Calculated properties

| Compound | Space group | System | Theory | Remark | Result |
|---|---|---|---|---|---|
| tetragonal SrTeF6 | I-4 | - | r2SCAN | - | calculated min. direct gap 6.13 eV |
| cubic ZrMnSr2O6 | Fm-3m | - | r2SCAN+U | - | Js 0.00 T |
| tetragonal Hg2AuRh3Y2 | P-4m2 | (100) facet | r2SCAN+rVV10 | - | surface energy per unit area 1.49 J/m^2 |
| monoclinic Ti2SiS5 | C2/m | - | r2SCAN+rVV10 | - | heat of formation -1.29 eV/atom |
| trigonal ordered MoTe1.5Se0.5 | P3m1 | - | r2SCAN+rVV10 | the crystal is unstable | negative of the reaction energy for O2 uptake 5.63 eV per molecule |
| cubic PdLi2 | Fm-3m | - | r2SCAN | - | heat of formation -0.07 eV/atom |
| ZnMn2SiS5 | Cmm2 | - | r2SCAN+rVV10 | - | cell volume per atom 21.0 Å3/atom |
| orthorhombic MoY3N5 | Pbcn | - | r2SCAN | - | cell volume per atom 15.2 Å3/atom |